Crystal	Symmetry	System	Theory	Result	observed
SnPbK2Cl6	R3	-	r2SCAN	min. optical phonon freq. at Γ (imag. as negative) 52.44 cm^-1; average high-frequency dielectric constant 3.280; orientationally averaged refractive index in the long-wavelength limit 1.811; refractive index difference ne − no -0.031	-
Ga2Mg6N	Fm-3m	-	PBEsol	min. optical phonon freq. at Γ (imag. as negative) 79.37 cm^-1	-
MoSeTe	P-3m1	lattice fixed to that of ZrSeTe	r2SCAN+rVV10	min. optical phonon freq. at Γ (imag. as negative) 15.74 cm^-1	-
vacancy-ordered double perovskite cesium hexaiodohafnate	-	-	PBEsol	min. optical phonon freq. at Γ (imag. as negative) 14.36 cm^-1	-
Zr2S	P6_3/mmc	-	HSE06	min. optical phonon freq. at Γ (imag. as negative) 89.34 cm^-1	-
Cd2Zn3O5	Cm	-	PBEsol	min. optical phonon freq. at Γ (imag. as negative) 54.23 cm^-1	-
TiCu3LiSe4	P-43m	-	WC	min. optical phonon freq. at Γ (imag. as negative) 66.00 cm^-1	-
Na2CdSnBr6	R3	-	PBEsol	min. optical phonon freq. at Γ (imag. as negative) 45.26 cm^-1; average high-frequency dielectric constant 4.435; orientationally averaged refractive index in the long-wavelength limit 2.106	-
InB4P5	R3m	-	PET-OMat-S (machine-learned potential)	min. optical phonon freq. at Γ (imag. as negative) 24.51 cm^-1	-
VCu2RbS4	Ama2	shear strain of +4.5% between the [100] and [010] directions	MACE-MPA-0 (machine-learned potential)	min. optical phonon freq. at Γ (imag. as negative) 36.94 cm^-1	-
dolomite-type MgCdC2O6	-	-	PBEsol	min. optical phonon freq. at Γ (imag. as negative) 131.0 cm^-1; average high-frequency dielectric constant 3.150; orientationally averaged refractive index in the long-wavelength limit 1.775; refractive index difference ne − no -0.231	-
SrCP2	R-3m	-	PBEsol	min. optical phonon freq. at Γ (imag. as negative) 98.28 cm^-1	-
ZnTi2N	P6_3/mmc	-	LDA	min. optical phonon freq. at Γ (imag. as negative) 90.83 cm^-1	-
PbMg2S2Se	Cmc21	-	HSE06	min. optical phonon freq. at Γ (imag. as negative) 47.96 cm^-1	-
InYCu4	F-43m	-	HSE06	min. optical phonon freq. at Γ (imag. as negative) 110.1 cm^-1	-
ZrSiGe2O8	Immm	at 5 GPa	PBEsol	min. optical phonon freq. at Γ (imag. as negative) -91.20 cm^-1	-
Ga5As4Sb	R3m	-	GFN1-xTB (tight binding)	min. optical phonon freq. at Γ (imag. as negative) 24.66 cm^-1	-
Sn5Si2C	P3m1	at 4 GPa	HSE06	min. optical phonon freq. at Γ (imag. as negative) 30.49 cm^-1	-
Ni7Au	Fm-3m	-	EAM (force field)	min. optical phonon freq. at Γ (imag. as negative) 92.69 cm^-1	-
CuAu-ordered CGSe	-	-	PET-OMAD-S+D3(BJ) (machine-learned potential)	min. optical phonon freq. at Γ (imag. as negative) 59.57 cm^-1	-
MnP-type NiSi	Pnma	+2% biaxial strain in the (100) plane, other dimensions held	PBEsol	min. optical phonon freq. at Γ (imag. as negative) 144.1 cm^-1	-
CuNiHfSi2	I-4m2	-	HISS	min. optical phonon freq. at Γ (imag. as negative) 139.7 cm^-1	-
SnGe3	R3m	-	r2SCAN	min. optical phonon freq. at Γ (imag. as negative) 41.93 cm^-1	-
LaHO2	P2_1/m	-	PBEsol	min. optical phonon freq. at Γ (imag. as negative) -273.3 cm^-1; average high-frequency dielectric constant 3.961; orientationally averaged refractive index in the long-wavelength limit 1.990	refractive index = 1.798 (at 589 nm)